First-principles data

β-tridymite SiO$_{2}$ / SCAN (remark: doubtful: it includes the strain energy of another functional's geometry) / formation energy -3.07 eV atom⁻¹; vs measured: SiO2 (cristobalite): formation enthalpy = -909.5 kJ/mol (298 K, marked uncertain)
ZrSnSe4 (P2/m), under -3% of biaxial strain in the (100) plane ({0001} on the underlying hexagonal axes) / optB88-vdW (remark: doubtful) / D(E) averaged from about 0.4 eV below to about 0.4 eV above E$_{F}$ 0.225 states/eV per atom